SnPd5Si (#123)
functional: HISS
V/N: 15.5 Å³ per atom

InCd9Sb2 (#164)
functional: r2SCAN+rVV10
near-Fermi-level density of states (DOS, window half-width ≈ 0.4 eV): 0.313 states/eV per atom